DFT results

Formula  Space group  Case  Theory  Remark  EA [eV]
ordered Zr$_{0.6}$Ti$_{0.4}$S$_2$  C2/m  nanosheet, 2L  HISS  -  5.5
Zn$_3$Se$_2$Te  P6$_3$mc  (10-10) surface, 10.6 Å slab  GGA-PBEsol  -  3.9
MgSeO3  Pnma  (100) surface, 8.8 Å film  r²SCAN  -  3.1
YBr$_3$  R-3  nanosheet, 3L  rVV10  -  3.7
In$_5$GaAs$_2$Sb$_4$  C2  (100) surface, 20.1 Å slab  r²SCAN  -  4.4
Sc2MoO6  P42/mnm  (001) surface, 4.6 Å film  r2SCAN+D3(BJ)-ATM  -  2.4
ordered Mg$_{0.5}$Cd$_{0.5}$S  Pmc2$_1$  (110) surface, 14.1 Å slab  r²SCAN  -  3.7
Rb$_2$CdF$_2$Cl$_2$  -  (100)-oriented film, ca. 9 Å thick, in the ordered crystal's own setting  HSE  -  1.8
Cu$_2$CdSiSe$_3$Te  Cm  (010) surface, 12.3 Å slab  HSE  -  4.0
UBi$_2$O$_6$  P-3m1  (10-10) surface, 10.0 Å slab  HSE  -  3.8
CaMnOS  Cmc2$_1$  (100) surface, 9.4 Å slab  HSE  not the ground state  2.2
HfGeSi$_2$O$_8$  Cmm2  (100) surface, 9.2 Å slab  HSE  -  5.2
ordered Cs$_{0.5}$Li$_{0.5}$Cl  P4/nmm  (100) surface, 12.1 Å slab  HISS  -  1.0
CaAlSiN$_3$  P2$_1$  (100) surface, 14.7 Å slab  r²SCAN  -  0.9
CsLiCd3O4  Cm  (010) surface, 3.7 Å film  r²SCAN  -  1.7
Cs$_2$Se  Fdd2  (010) surface, 19.2 Å slab  HSE  -  0.7